Calculated properties

- thermal ALD of RuSi on Ru/Si-terminated CsCl-type RuSi(110) from Ru(C6H6)(chd), then SiH3Cl, doses: 10 Pa for 2 s then 100 Pa for 10 s, with 5 s purges, chd: 1,3-cyclohexadiene: a mean-field microkinetic model on rev-vdW-DF2 (worse than guessing on published processes) (remark: this model missed its lab check; growth from the precursor alone may be false; the model has no sink for the precursor's carbon, so any that stays limits growth; some by-products' volatility is assumed; saturation is unsure, as dense layers rebuild the surface; no growth of RuSi, with solid SiC favoured; that may be false, as this functional puts deposition too far uphill; not yet steady) net per-cycle Ru growth at 400 °C 0.0078 atoms/nm², net per-cycle Si growth at 400 °C 0.012 atoms/nm²
- AB-type thermal ALD of Ru on Ru(0001) (A = [RuCl2(CO)3]2, B = N2H4), doses: 10 Pa for 2 s then 100 Pa for 10 s, with 5 s purges: a mean-field microkinetic model on optB88-vdW//rev-vdW-DF2 (worse than guessing on published processes) (remark: this model missed its lab check; depends on steps whose barriers are unknown; the model has no sink for the precursor's carbon, so any that stays limits growth; unlimited, CVD-like growth from an endless supply of gas) net per-cycle Ru growth at 400 °C 13 atoms/nm²